First-principles data

Compound  Space group  Functional  ρ_calc [g/cm3]  E_hull (compound itself excluded from the hull) [meV per atom]  E_coh per atom [eV per atom]  Fermi-level density of states [per eV per atom]  observed
BaGe₂  No. 63  r²SCAN  5.40  292  3.60  0.64  BaGe2 (orthorhombic BaSi2 type, Pnma): density 5.14 g/cm³